First-principles data

At the BEEF-vdW level, MnAu3(100) surface (I4/mmm) (6.0 Å film) (remark: doubtful: it includes the strain energy of another functional's geometry) shows a surface energy per unit area of 1.0 J/m2. According to MS0, the (110) surface of Ta2Pd (Fmmm) (13.8 Å film) has a DOS near EF (about ±0.2 eV) of 0.810 states/eV per atom. At the SOGGA11 level, InSb2S4F (C2/m) shows a mh* (harmonic average over directions) of 1.120 m₀. According to PBEsol, ordered Zr2CTe0.5Se0.5(11-20) surface (P-6m2) (8.7 Å film) has a DOS near EF (about ±0.2 eV) of 0.538 states/eV per atom. At the SOGGA level, a vanadium-for-cobalt substitution in CsCl-type CoAl (1 in 16) shows a DOS near EF (about ±0.4 eV) of 0.502 states/eV per atom, an electron spin polarization in an energy window around EF of 8.79 %, a total spin moment per cell of 3.416 μ_B and a maximum local spin moment of 1.789 μ_B. According to HSE06, SrPdTe(11-20) surface (P-6m2) (4.6 Å film) has an ionisation energy of 4.4 eV. At the AM05 level, the In_Ga^{×} defect (site 3 of 5) in ordered In0.25Ga0.625Al0.125P (P3m1) (48-atom cell, from the pure elements) (remark: doubtful: it includes the strain energy of another functional's geometry) shows a formation energy E_f of 0.5 eV. According to LDA, Si substituting for Al (site 1 of 2) in YScAlN3 (P3m1) (1 in 8) has a theoretical gap between the highest occupied and lowest unoccupied levels of 0.000 eV.